Q: What does optB88-vdW give for NbPt4Se8Te2 (P3m1) (+0.8% biaxial strain in the (0001) plane)?
A: The DOS near EF (about ±0.4 eV) is 0.342 states/eV per atom.

Task: estimate the r2SCAN meta-GGA result for AlIn5P3Sb3 (Amm2) (constrained to the In5AlAs3Sb3 lattice).
Answer: DOS near EF (about ±0.4 eV) 0.364 states/eV per atom

Q: What does r2SCAN meta-GGA give for AlCoLiNb (P-43m)?
A: The DOS near EF (about ±0.4 eV) is 0.511 states/eV per atom.

Q: What does BEEF-vdW give for HfTiAu2Cu2In2 (I-4)?
A: The DOS near EF (about ±0.4 eV) is 0.765 states/eV per atom.

Q: What does DFT (PBEsol) give for BGa5P4Sb2 (P3m1)?
A: The DOS near EF (about ±0.4 eV) is 0.158 states/eV per atom.

Q: What does EV93 give for C8H8Sb2Se2 (C2/c) (pressurized to 3 GPa)?
A: The DOS near EF (about ±0.4 eV) is 0.164 states/eV per atom.

Q: What does BEEF-vdW give for B12Sc (Fm-3m) (pressurized to 4.5 GPa)?
A: The DOS near EF (about ±0.4 eV) is 0.080 states/eV per atom.

Q: What does DFT-LDA give for Al2CrGe (I4/mmm)?
A: The DOS near EF (about ±0.4 eV) is 0.583 states/eV per atom and the highest spin moment of any atom is 2.125 Bohr magnetons.

Q: What does r2SCAN+SOC give for Mo13Nb3 (Amm2)?
A: The DOS near EF (about ±0.4 eV) is 0.524 states/eV per atom.

Task: estimate the r2SCAN meta-GGA result for Ti10Mn8FeMo (I4/mmm) (remark: doubtful: the cells may be in different spin or electronic states, so their differences needn't come from the stated change).
Answer: DOS near EF (about ±0.4 eV) 1.280 states/eV per atom

Q: What does DFT (PBEsol) give for AuCu5 (Pmmn) (uniaxial strain ∥ [001]: +1.5%, transverse dimensions constant)?
A: The DOS near EF (about ±0.4 eV) is 0.302 states/eV per atom, the E_strain is 1.860 meV atom⁻¹ and the σ (uniaxial, tension positive) is 3.538 GPa.

Q: What does vdW-DF-C09 give for AlCoPb (Pnma)?
A: The DOS near EF (about ±0.4 eV) is 0.648 states/eV per atom.

Q: What does r2SCAN+D3(BJ) give for Mo3S2Se6V (Pm) (biaxially strained by -2.4% in the (001) plane)?
A: The DOS near EF (about ±0.4 eV) is 0.269 states/eV per atom, the E_strain is 16.55 meV atom⁻¹ and the mean biaxial stress (tension positive) is -5.941 GPa.

Task: estimate the r2SCAN meta-GGA result for CoIr3 (Imm2) (parallel spin alignment).
Answer: DOS near EF (about ±0.4 eV) 0.819 states/eV per atom, spin polarisation in the vicinity of the Fermi level -22.38 % and highest spin moment of any atom 2.237 Bohr magnetons

Task: estimate the MS-B86bl result for Al2CoNbRu2 (Pmma).
Answer: DOS near EF (about ±0.4 eV) 0.304 states/eV per atom, spin polarisation in the vicinity of the Fermi level 7.21 % and highest spin moment of any atom 0.244 Bohr magnetons

Q: What does r2SCAN meta-GGA give for Hg3Mn4S3Te4 (R3m) (constrained to the Hg3Zn4S3Te4 lattice)?
A: The DOS near EF (about ±0.4 eV) is 0.127 states/eV per atom, the spin polarisation in the vicinity of the Fermi level is -45.27 % and the highest spin moment of any atom is 4.491 Bohr magnetons.